Simulation summary

amorphous-phase HfO₂, θ(F) = 6.7 nm⁻², reaction Hf(CH3)* + F* + CH4(g) → Hf(CH3)2* + HF(g) at a top Hf atom (originally bonded to 5 F and 1 O), lateral cell area of 1.19 nm²; HSE06-D3(BJ)//r²SCAN+rVV10 (remark: not checked against measurements; a state may be metastable; one patch of a glass that a learned potential made; the surface is metastable, as it has a lower form); ΔE of ligand uptake 2.57 eV
clean W(110) surface, reaction Mo(CO)6 → Mo(CO)5* + CO* at a full inhibitor layer of methanesulfonic acid (bound by MeSO3H → CH3SO3* + ½ H2; 6.1 per nm²), lateral cell area: 1.48 nm²; r²SCAN+rVV10 (remark: not checked against measurements; from a constrained structure, not a true saddle); transition-state level, with the zero of energy at the separated reactants 7.26 eV; activation barrier relative to the adsorbed state 7.64 eV; transition-state energy difference between the inhibited and uninhibited surfaces (inhibited − uninhibited, each at its best site) 12.87 eV
reaction ZrH₂Cl(g) → ZrHCl(g) + H(g); r²SCAN-D4//ωB97X-D3(BJ) (remark: not checked against measurements; a structure keeps a stray imaginary mode); D_0 3.00 eV
benzene adsorbed on TiN(111), with a full layer of O in the places of the next N, and H on one O in three, 1.08 intact molecules per nm²; r²SCAN+rVV10 (remark: an idealized termination); minimum nonbonded C(ads)···H(surf) distance 2.41 Å
non-crystalline In–Ga–Zn oxide with [In]:[Ga]:[Zn] = 4:2:3, metal with a share of the trapped electrons at an O vacancy (charge 0); r2SCAN meta-GGA (remark: such values missed their lab check, which had only other elements; a learned potential made the glass; some sites may ionize in a larger cell; some sites include a lasting rearrangement of the glass); average magnitude of C_Q = e²qQ/h for ¹¹⁵In over the 7 sites with In–O coordination number 5 171 MHz
InGaZnO₄ (IGZO) (space group P2/m, #10), Vac_Ga, cation-ordered structure, total magnetic moment 0 μB for q = -1 and 1 μB for q = -2, metastable configuration at q = -1; HISS (remark: one charge is never the lowest (negative U); the same atoms are lower as another defect; a lower electronic state was found; the carrier changes its orbital on the way; one charge would lose its carrier to a band; such barriers missed their lab check, and real ones can be far lower); classical barrier for hole capture at charge state -2 (configuration-coordinate diagram) 0.52 eV; Marcus barrier for hole capture in charge state -2 0.41 eV
amorphous SiO2 with 4.1 OH per nm², reaction O-H* + (O)2Hf(C5H5)(NMe2)* → (O)3Hf(C5H5)* + HNMe2 (later ligand exchange; following O-H* + HfCp(NMe2)3 → O-Hf(C5H5)(NMe2)2* + HNMe2 and then O-H* + O-Hf(C5H5)(NMe2)2* → (O)2Hf(C5H5)(NMe2)* + HNMe2; the grafted Hf is bonded to two O of the surface), 1.45 nm² cell; HSE06-D3(BJ)//r²SCAN+rVV10 (remark: r2SCAN+rVV10 missed its lab check on barriers; a lower path may exist; may be largely strain; one patch of a glass that a learned potential made); activation energy Ea 2.74 eV; reverse reaction barrier relative to the adsorbed product state 3.67 eV
beta-Ga2O3 (space group C2/m), C on O's site next to a vacancy of O, charge +1, spin 1/2, on the O site with 3 Ga at a mean 1.91 Å and the O site with 4 Ga at a mean 2.01 Å, about Cs symmetry, nucleus: O with 4 Ga at 1.87 to 2.18 Å, 2.83 Å from the atom with the most spin, mean of 2 alike; HSE06 hybrid DFT (remark: this charge is never the stable one); principal component of A(¹⁷O) with the smallest absolute value -4.96 MHz; ¹⁷O A-tensor eigenvalue of intermediate magnitude -5.61 MHz; ¹⁷O HFC principal value Aii (greatest in magnitude) -13.9 MHz; core-polarization contribution to the ¹⁷O isotropic hyperfine coupling constant 1.76 MHz
rutile GeO2 (space group P42/mnm), As on Ge's site next to a vacancy of Ge, in its lowest form at each charge; r2SCAN meta-GGA (remark: not checked against measurements); lowest diagonal component of the elastic dipole tensor in its principal axes, for charge state -3 and a Fermi level at the valence band edge (positive if it swells the crystal) 3.8 eV; elastic dipole P_mid (intermediate eigenvalue, positive for outward expansion of the crystal), charge -3, EF = VBM 8.1 eV; largest elastic dipole eigenvalue at charge -3, Fermi energy at the valence-band maximum (positive if the lattice expands) 13.1 eV
L12 Pd₃Ti, relaxed using the r2SCAN functional; DFT (PBEsol); Sharvin conductance per unit area through the (001) plane 0.225 ×10¹⁵ S/m²; Sharvin conductance per unit area through the (110) plane 0.230 ×10¹⁵ S/m²; Sharvin conductance per unit area through the (111) plane 0.230 ×10¹⁵ S/m²
RuAl(110) (clean surface), C atom (in C8H12Pt; bonded to H and 2 C, and to Ru of the surface; C-C 1.46 to 1.47 Å, C-surface Ru 2.33 Å) of reacted Pt(MeCp)Me3 (split into C8H12Pt (on Al and Ru), CH3 (on Al and Ru) and H (on Ru)), 1.00 nm⁻² coverage; r²SCAN+rVV10 (remark: other products may be lower); d_C-H 1.08 Å; height z (z = 0 at the top heavy atom of the adsorbate-free surface) 2.4 Å
gaseous RhF6, name: rhodium hexafluoride; r²SCAN-D4//ωB97X-D3(BJ) (remark: not checked against measurements); first vertical ionization energy 13.48 eV; IP_ad (cation is a complex of weakly interacting fragments) 14.72 eV; EA_v 5.45 eV; adiabatic electron affinity EA_ad 5.77 eV; negative-ion vertical detachment energy 5.80 eV